[r²SCAN] monoclinic Sc6Sb2Te3Se (#12): L* = 63, CIELAB a* = 0.00, color parameter b* = -1, metric chroma C*ab = 1
[r²SCAN] Hf4CoGe (P4/mcc): 5d-projected local density of states at the Fermi level per eV per hafnium atom = 1.24, 3d-projected local density of states at the Fermi level per eV per cobalt atom = 0.94, 4s-projected local density of states at the Fermi level per eV per germanium atom = 0.028, 4p-projected local density of states at the Fermi level per eV per germanium atom = 0.18
[r²SCAN] hexagonal YZn3N3 (#194): average Y Bader charge = 1.98 e, average Zn Bader charge = 1.01 e, average N Bader charge = -1.67 e
[r²SCAN] orthorhombic AuIn (#63): average atomic basin volume of gold from Bader analysis = 23.5 Å3, average atomic basin volume of indium from Bader analysis = 18.6 Å3
[r²SCAN] tetragonal Y2RhPd (#123): shear modulus G = 25.1 GPa, Young's modulus of elasticity = 69.7 GPa, Poisson ratio = 0.39, ρ_calc = 7.77 g/cm³, modulus of hydrostatic compression = 106 GPa, elastic anisotropy (universal index) = 1.6
[r²SCAN] orthorhombic NiPd3Sb2 (#36): n(Sb 5p) per atom summed over filled states = 3.4, DOS-weighted average of E − EF over occupied Sb 5p states = -4.34 eV
[r²SCAN] tetragonal TiFeNi2 (#123): main component Vzz of the EFG tensor at Ni = 1.69 ×10²¹ V/m², nickel electric field gradient (EFG) asymmetry parameter = 0.50, Ni quadrupolar coupling magnitude = 6.63 MHz, highest-frequency Ni NQR line = 3.45 MHz
[r²SCAN] tetragonal Y3Pt12Ga (#123): electronic density of states at the Fermi level N(EF) = 0.67 per eV per atom
[r²SCAN] Sr6Rh5O15 (R32): n(Rh 4d) per atom summed over filled states = 7.1, rhodium 4d band centre (filled states only, valence band top at zero) = -3.49 eV, n(O 2p) per atom summed over filled states = 5.0, oxygen 2p band centre (filled states only, valence band top at zero) = -3.73 eV
[r²SCAN] tetragonal TaNb9 (#123): electronic density of states at the Fermi level N(EF) = 1.38 per eV per atom
[r2SCAN shifted to the HSE06 gap] orthorhombic Ba6Bi2Te3O18 (#71): long-wavelength index of refraction = 2.07, ε∞ = 4.27, refractive index at a wavelength of 589 nm = 2.13, Δn(λ → ∞) = 0.007, Δn(589 nm) = 0.011, Vd = 21
[r²SCAN] orthorhombic LaBi2TaO7 (#74): Ta quadrupolar coupling magnitude = 1116 MHz, highest-frequency Ta NQR line = 239 MHz
[r2SCAN shifted to the HSE06 gap] monoclinic Ag2UO2(PO4)2 (#12): long-wavelength index of refraction = 2.06, ε∞ = 4.24, refractive index at a wavelength of 589 nm = 2.61, Δn(λ → ∞) = 0.375, Δn(589 nm) = 0.992, optical absorption edge at 1 μm⁻¹ (direct transitions only) = 2.30 eV
[r2SCAN+U+rVV10] triclinic NiBrCl2 (#2): nearest-neighbour Br–Br distance = 2.29 Å, Ni–Cl nearest-neighbor distance = 2.38 Å
[r2SCAN+rVV10] monoclinic NaCeBr4 (#12): n(Ce 5d) per atom summed over filled states = 1.6, n(Ce 4f) per atom summed over filled states = 1.2, cerium 4f band centre (filled states only, valence band top at zero) = -0.30 eV, n(Br 4p) per atom summed over filled states = 5.4, bromine 4p band centre (filled states only, valence band top at zero) = -3.02 eV
[r²SCAN] monoclinic Nb2Ni7 (#12): nearest-neighbour Ni–Ni distance = 2.27 Å, Nb–Ni nearest-neighbor distance = 2.63 Å
[r²SCAN] orthorhombic trichromium dicarbide (Cr3C2) (#62): unscreened free-carrier plasma energy ħω_p = 2.48 eV, lowest principal unscreened plasma frequency = 1.28 eV, lowest plasmon excitation energy = 12.13 eV, opaque-surface solar absorptance α_sol = 42 %, fraction of daylight transmitted by a 10-nm-thick film = 15 %, hyperbolic bandwidth = 0.00 eV
[r²SCAN] tetragonal YCoCuGe2 (#119): bulk modulus = 114 GPa
[r²SCAN] hexagonal PbTaS2 (#194): unscreened free-carrier plasma energy ħω_p = 4.70 eV, lowest principal unscreened plasma frequency = 2.90 eV, lowest plasmon excitation energy = 18.86 eV, opaque-surface solar absorptance α_sol = 51 %, fraction of daylight transmitted by a 10-nm-thick film = 45 %, hyperbolic bandwidth = 0.31 eV
[r²SCAN] EuMg2H6 (P4/mmm): n(Eu 5d) per atom summed over filled states = 1.8, DOS-weighted average of E − EF over occupied Eu 5d states = -5.19 eV, n(Eu 4f) per atom summed over filled states = 6.9, DOS-weighted average of E − EF over occupied Eu 4f states = -0.36 eV, n(H 1s) per atom summed over filled states = 1.4, DOS-weighted average of E − EF over occupied H 1s states = -5.07 eV
[r2SCAN+rVV10] C13H9N3O5 (P21): me* = 6.60 mₑ
[r²SCAN] hexagonal Sr2Mg6Ge3 (#189): E_form = -0.38 eV per atom
[r²SCAN] tetragonal CaScPt2Al (#119): unscreened free-carrier plasma energy ħω_p = 4.13 eV, lowest plasmon excitation energy = 12.97 eV, −ε′/ε″ (633 nm) = 0.06, opaque-surface solar absorptance α_sol = 46 %, fraction of daylight transmitted by a 10-nm-thick film = 40 %, hyperbolic bandwidth = 0.00 eV
[r²SCAN] BaSrMgWO6 (F-43m): bulk modulus = 140 GPa